Simulation summary

Crystal	Symmetry	Case	Functional	Remark	Result
γ-Si3N4	Fd-3m	Al_{Si} center (6-fold site), 1 in 12	LDA	doubtful: the moment doesn't fit the electron count, so bands are partly filled on this k-mesh	net spin magnetic moment per cell 0.505 Bohr magnetons; largest on-site spin moment 0.079 Bohr magnetons
TiSnS4	P3m1	tin-site vanadium, 1 in 4	PBE0	doubtful	net spin magnetic moment per cell 1 Bohr magnetons
SnGe	P3m1	Mn substituting for Sn (site 3 of 4), 1 in 16	LDA	doubtful: the moment doesn't fit the electron count, so bands are partly filled on this k-mesh	net spin magnetic moment per cell 4.526 Bohr magnetons; largest on-site spin moment 4.064 Bohr magnetons
InAl2Sb3	P3m1	neutral Sb vacancy (next to 4 Al), 24-atom cell	GGA-PBE	doubtful: the moment doesn't fit the electron count, so bands are partly filled on this k-mesh	net spin magnetic moment per cell 0.780 Bohr magnetons; largest on-site spin moment 0.044 Bohr magnetons
Zn2VAsO7	Cm	N_{O} center (site 3 of 5), 1 in 21	GGA-PBEsol	-	net spin magnetic moment per cell 1 Bohr magnetons; largest on-site spin moment 0.495 Bohr magnetons
ZrTiN2I2	Pmm2	Se_{I} center (3-fold site), 1 in 8	LDA	doubtful	net spin magnetic moment per cell 0.000 Bohr magnetons; largest on-site spin moment 0.000 Bohr magnetons
spinel CdGa2O4	-	neutral V_{Cd} center, 28-atom cell	PBE+D3(BJ)	-	net spin magnetic moment per cell 2 Bohr magnetons; largest on-site spin moment 0.276 Bohr magnetons
NaAgCl2	P3m1	Mn_{Ag} center (site 2 of 3), 1 in 9	GGA-PBEsol	doubtful: the moment doesn't fit the electron count, so bands are partly filled on this k-mesh	net spin magnetic moment per cell 4.444 Bohr magnetons; largest on-site spin moment 4.312 Bohr magnetons
SnSiC2	P3m1	neutral V_{Sn} center (site 1 of 3), 36-atom cell	GGA-PBEsol	doubtful: the moment doesn't fit the electron count, so bands are partly filled on this k-mesh	net spin magnetic moment per cell 2.25 Bohr magnetons; largest on-site spin moment 0.209 Bohr magnetons
ScBi2FeO6	R3	Mn_{Fe} center, 1 in 4	LDA	not the ground state	net spin magnetic moment per cell 19 Bohr magnetons; largest on-site spin moment 4.082 Bohr magnetons
Al2PAs	R3m	Pb_{Al} center (next to 1 As and 3 P), under -1.2% of biaxial strain in the (0001) plane ({111} on the underlying cubic axes), 1 in 14	HSEsol	doubtful	net spin magnetic moment per cell 0.000 Bohr magnetons; largest on-site spin moment 0.000 Bohr magnetons
demicheleite-(Cl) (BiSCl)	-	Sb_{S} center, 1 in 8	r2SCAN+D3(BJ)	-	net spin magnetic moment per cell 1 Bohr magnetons; largest on-site spin moment 0.164 Bohr magnetons